Calculated properties

- Ge2C (space group P3m1), at 2 GPa: SCAN density of states within about 0.4 eV of the Fermi level 0.143 states/eV per atom
- CeOTe (space group F4̄3m): SevenNet-0 (machine-learned potential) volume 25 Å³ per atom
- HfSiO₄ (hafnium(IV) silicate) (space group P3̄m1): HSE06@PBE calculated band gap 5.5 eV; vs expt.: HfSiO4 (amorphous): band gap 6.0 eV
- Pb₂TiZrO₆ (space group Amm2): PBEsol formation energy -2.5 eV per atom